DFT results

We ran rVV10 on NaLi2CuTiSe4 (P-42m) and found that its mean electron mass is 1.14 m_e.
When K4ZnP2 (R-3m) is calculated with SCAN, the mean electron mass is 0.29 m_e.
We ran GGA-PBE on CaGaGeH (P3m1) (-1% biaxial strain parallel to (0001)) (remark: doubtful) and found that its mean electron mass is 0.22 m_e.
When Mg4PbSiO8 (F-43m) (+3% biaxial strain parallel to (111)) is calculated with GGA-PBEsol, the mean electron mass is 0.23 m_e.